Calculated properties

At the HSE06 level, the Nᵢ–Nᵢ pair in 4H-SiC (4H polytype, charge +1, spin 1/2, about C1 symmetry, nucleus: C with 4 Si at 1.79 to 1.90 Å, 2.81 Å from the atom with the most spin) (remark: this charge is never the stable one) shows an isotropic ¹³C hyperfine coupling constant of 17.9 MHz, a b(¹³C) (where A∥ = a + 2b) of 3.72 MHz, a net spin within the atom's Voronoi cell of 0.032 electrons, a spin-up minus spin-down s occupation in the atom's PAW sphere of 0.003 electrons and a net p-electron spin within the atom's projector augmented-wave sphere of 0.019 electrons.